Formula & Space group & Case & Method & Remark & Result \\
\hline
amorphous In-Ga-Zn oxide (In:Ga:Zn = 4:1:1) & - & O atom (bonded to 1 In, 2 Ga and 1 Zn; 2.83 Å from the defect) at an O vacancy (charge 0; the missing O was bonded to 1 In, 1 Ga and 2 Zn; nearest metals Ga at 1.6 Å, In at 1.7 Å, Zn at 2.4 Å, Zn at 2.5 Å and Zn at 3.5 Å) & r²SCAN & not checked against measurements; a learned potential made the glass; with the core hole its sign may differ & initial-state O 1s binding-energy shift (relative to its element's mean in the defect-free film) 0.41 eV; initial-state O 1s binding-energy shift (relative to the same atom without the defect) 0.03 eV \\
nickel monosilicide & #62 & randomly located nickel vacancy defects (V_Ni), 6.2 per 100 lattice sites, or 12% of the Ni sites & r2SCAN on PBEsol geometries & a cell changed shape, which a film might not allow & rough share of the projected density of states at the Fermi level (on Ni) 77 %; rough share of the projected density of states at the Fermi level (on Si) 23 % \\
t-HfO₂ (101) slab in vacuum (P42/nmc, 5 cation layers) & - & indexed on a 3.6 × 3.6 × 5.2 Å cell, with 4 × (O replaced by NH) on each face per 45 Å² cell & LDA on r2SCAN+rVV10 geometries & not checked against measurements; it may have no barrier to the lower form; only metastable & surface energy (mean of both faces, relative to the crystal and free NH3 and H2O at 0 K) 2.97 J/m²; energy relative to the bulk monoclinic (P21/c) phase and free NH3 and H2O at 0 K 943.5 meV per cation; energy change from the bare film (per O replaced by NH, taking up NH3 and giving off H2O, negative if favorable) 1.042 eV \\
ZrSi & Cmcm & Si on Zr's site paired with one Zr vacancy & RPBE & the same calculation in r2SCAN missed its lab check on diffusion in compounds & effective formation energy (stoichiometric crystal at 300 °C) 4.81 eV \\